Simulation summary

LaY5As6 in C2/m, under biaxial strain of +2% in the (010) plane / GGA-PBEsol / theoretical band-gap energy: 0.00 eV
AgNiI4 in C2 / optB88-vdW / theoretical band-gap energy: 0.00 eV
tetragonal Pt2Si, +2% axial strain in the [110] direction / HSE / theoretical band-gap energy: 0.00 eV
NbCo2 in P63/mmc, under biaxial strain of +0.8% in the (0001) plane / HISS / theoretical band-gap energy: 0.00 eV; vs measured: unstrained NbCo2 (MgCu2 type, Fd-3m): band gap = 0 eV (a metal, no gap)
Pb4AgAuO6 in Cmcm, under 20 GPa pressure / TASK / theoretical band-gap energy: 0.93 eV
In3Al3P4As2 in P3m1, under biaxial strain of +1% in the (0001) plane / AM05 / theoretical band-gap energy: 0.96 eV
In3Al2AsSb4 in C2 / AM05 / theoretical band-gap energy: 0.33 eV
Ti7GaN2 in Fm-3m / PBEsol+SOC / theoretical band-gap energy: 0.00 eV
Tl4C2Te5Se in C2 / HSE / theoretical band-gap energy: 1.16 eV
Pb2SnZrO6 in P4/mmm, using the Pb2SnTiO6 cell parameters / r²SCAN / theoretical band-gap energy: 3.02 eV
Gd3Al5O12 in Ia-3d / HSE12s / theoretical band-gap energy: 6.06 eV; vs measured: optical gap = 5.87 eV (garnet, UV/vis absorption)
Hg2MnPN4 in Fmm2 / r²SCAN-L (remark: doubtful: so small a gap may close between the k-points) / theoretical band-gap energy: 0.03 eV
CuGaSTe in Cc / WC / theoretical band-gap energy: 0.41 eV
Cu2MgSiSSe3 in Cm / HSE / theoretical band-gap energy: 2.24 eV
TaFeNi2 in P4/mmm / HSE (remark: doubtful: the cell isn't fully relaxed) / theoretical band-gap energy: 0.00 eV
Y2ZnHfO6 in C2/m / HSE / theoretical band-gap energy: 5.36 eV